* amorphous Al44B31Ca17Si8 oxide: r2SCAN+rVV10 (remark: a learned potential made the glass) material density 2.621 g/cm^3, elastic modulus (E) 77.7 GPa, average number of nearest neighbors per cation 4.31, avg. bond length 1.845 angstrom, formation energy per atom (E_form) -3.03 eV/atom
* melt-quenched amorphous indium magnesium oxide (Mg/(In+Mg) = 0.29): r2SCAN+rVV10 (remark: a learned potential made the glass) material density 6.040 g/cm^3, elastic modulus (E) 117 GPa, average number of nearest neighbors per cation 5.34, avg. bond length 2.123 angstrom, formation energy per atom (E_form) -2.04 eV/atom